Within DFT (PBEsol), antipolar orthorhombic (Pbca) Hf0.5Zr0.5O2 with Ca on 3.12% of the cation sites and compensating vacancies on 1.56% of the O sites (clamped to the polar phase's (001) plane at -3% biaxial strain, in its own lowest orientation, one quasi-random Zr16Hf15CaO63 cell) (remark: not checked against measurements) is found to have a ΔE vs. polar Pca21 film of -82.1 meV per formula unit.